Computed values

crystal, symmetry, case, experiment, functional, remark, result
monoclinic BaV3O8, "C2/m, #12", -, -, PBEsol+DMFT, -, calculated electronic band gap 0.29 eV
rhombohedral In3Al2N4Sb, "R3m, #160", -, -, SevenNet-l3i5 (machine-learned potential), -, shear modulus (VRH average) 31.14 GPa; Hill-averaged Young's modulus 83.77 GPa; second-order elastic constant C11 133.0 GPa; second-order elastic constant C12 60.21 GPa; second-order elastic constant C13 65.16 GPa; second-order elastic constant C33 172.1 GPa
tetragonal RbKBa2P2, "P-4m2, #115", -, -, DD-RSH-CAM, -, calculated lowest direct bandgap 2.021 eV
trigonal Zr5Se6Te4, "P-3m1, #164", +1% biaxial strain in the (0001) plane, -, DFT-r2SCAN, -, DOS within ~0.4 eV of EF 0.235 states/eV per atom
alpha-SnSe, -, "+1.5% uniaxial strain along [001], other dimensions held", "unstrained SnSe (orthorhombic, Pnma): band gap 0.9 eV", r2SCANh, -, calculated electronic band gap 1.31 eV
La4Zn2In, R-3m, -, -, PET-MAD-S 1.6 (machine-learned potential), -, E_form -0.31 eV atom⁻¹
orthorhombic HfTiNi2Si2, "Amm2, #38", +3% biaxial strain in the (001) plane, -, DFT-r2SCAN, "doubtful: the average over energy may be far from the value at the Fermi level itself, and can even change the other way", DOS within ~0.2 eV of EF 0.588 states/eV per atom
monoclinic CoCu5, "C2/m, #12", -, -, DFT (LDA), -, DOS within ~0.2 eV of EF 0.887 states/eV per atom; spin polarization near EF -56.78 %; maximum site-projected spin moment 1.098 μ_B